According to r2SCAN meta-GGA, Ba₂CuZn₃Sn₄ (P-4m2) has a n(Ba 5p) per atom summed over filled states of 6.0, a barium 5p band centre (filled states only, Fermi level at zero) of -13.67 eV, a n(Cu 3d) per atom summed over filled states of 9.8, a copper 3d band centre (filled states only, Fermi level at zero) of -2.76 eV, a n(Zn 3d) per atom summed over filled states of 10 and a zinc 3d band centre (filled states only, Fermi level at zero) of -7.56 eV.